Calculated properties

PBEsol gives tetragonal InAgCs₂Br₅Cl [No. 107] (remark: doubtful: the cell and its end members may not have kept one structure) an energy of mixing from Cs2AgInCl6 and Cs2AgInBr6 in the Fm-3m structure of 2.674 meV/atom.